Formula	Space group	System	Method	Result
triclinic Zn4HgSeTe4	P1	+2.4% biaxial strain in the (001) plane	PET-MAD-S 1.6+D3(BJ) (machine-learned potential)	mean atomic volume 28.7 Å³/atom
tetragonal MoNi2Ga	P4/mmm	-	hybrid DFT (HSE06)	calculated bandgap 0.00 eV